According to r2SCAN+rVV10, a surface Ti atom (bonded to 5 O, and to Cl of the adsorbate; 1.6 Å below the adsorbate-free surface's top heavy atom; one of 3 alike) beside intact adsorbed HfCl4 on hydroxylated anatase TiO2(001), with 4.7 terminal OH per nm² (coverage 0.78 per nm²) (remark: the real surface's full reconstruction is left out) has a shortest bond length Ti-O of 1.85 Å, a longest bond length Ti-O of 1.97 Å and a bond length Ti-Cl (to the adsorbate) of 2.65 Å.